DFT-HSE06 predicts that CuSn2Sb3 (Cm) (+1% biaxial strain in the (001) plane) has a theoretical band gap of 0.00 eV.
HISS gives carbon dioxide (CO2) (P42/mnm) (started as P41212) a theoretical band gap of 9.46 eV.
optB88-vdW gives Ge3 Ta1 Ti1 V1 (Imm2) (at 5 GPa) a theoretical band gap of 0.00 eV.
r2SCANh predicts that C6 N6 Na2 Pt1 (P-31m) has a theoretical band gap of 6.89 eV.
DFT-HSE06 gives Ge1 N8 Pb1 Si4 (I-4) a theoretical band gap of 3.40 eV.
HSE06+D3 predicts that C8H10N2O6 (P1) (at 4.5 GPa) has a theoretical band gap of 3.59 eV.
WC gives Ca1 Lu3 Se4 (Cmmm) a theoretical band gap of 0.00 eV.
BEEF-vdW gives Ag3 Au1 Ba2 Sn4 (P-4m2) a theoretical band gap of 0.00 eV.
DFT-PBEsol predicts that Ba2 Ga2 Mn1 O6 (R-3m) (at 5 GPa) has a theoretical band gap of 0.33 eV.
DFT-HSE06 gives AuTaBr6 (R-3) (at 8 GPa) a theoretical band gap of 1.45 eV.
BLYP predicts that Ta2GaC MAX phase (P63/mmc) (+2% biaxial strain in the (0001) plane) has a theoretical band gap of 0.00 eV.
HISS+SOC gives BiPTe3 (R3m) a theoretical band gap of 0.25 eV.